{"formula": "YAgV2O6", "sg": "Pmn21", "xc": "r2SCAN meta-GGA", "maximum local spin moment [μ_B]": 0.990}
{"formula": "PtCo4Fe5", "sg": "P4/mmm, tetragonal", "xc": "WC", "DOS near EF (about ±0.2 eV) [states/eV per atom]": 0.662, "spin polarisation in the vicinity of the Fermi level [%]": -53.28, "maximum local spin moment [μ_B]": 2.905}
{"formula": "NbSSe", "sg": "R3m", "xc": "optB88-vdW", "remark": "doubtful: it includes the strain energy of another functional's geometry", "ΔHf [eV per atom]": -1.03}
{"formula": "PbGe4Se3Te2", "sg": "R3m", "xc": "r2SCAN meta-GGA", "atomic volume [Å³/atom]": 26.5}
{"formula": "PbGa4Si", "sg": "R3m, rhombohedral", "xc": "DFT (PBEsol)", "atomic volume [Å³/atom]": 20.8}
{"formula": "Li4CaCdGe2", "sg": "R-3m", "case": "-1% biaxial strain in the (0001) plane", "xc": "DFT (PBE)", "lattice strain perpendicular to the (0001) planes [%]": 0.924}
{"formula": "MoZr2N3", "sg": "P-3m1, trigonal", "xc": "r2SCAN+rVV10", "computed electronic band gap [eV]": 0.00}
{"formula": "SnGe2SiO8", "sg": "C2, monoclinic", "xc": "r2SCAN meta-GGA", "remark": "doubtful: it includes the strain energy of another functional's geometry", "ΔHf [eV per atom]": -1.95}